{"formula": "TS1 for In–O cleavage by HCl in the In2O3 cluster model In(OH)2(H2O)-OIn(OH)2(H2O) in aqueous solution", "case": "3 further explicit waters, etchant at 1 mol/L, its parts already together, a path on which the metal first binds the new group; at this point: In-Cl forms", "xc": "B3LYP-D4/C-PCM", "internuclear distance of the scissile In–O bond to the leaving group [Å]": 2.127, "magnitude of the imaginary frequency ν‡ [cm^-1]": 68, "forming In–Cl bond distance [Å]": 3.285, "angle θ between the incipient bond and the bond to the leaving group (LG) [degrees]": 67}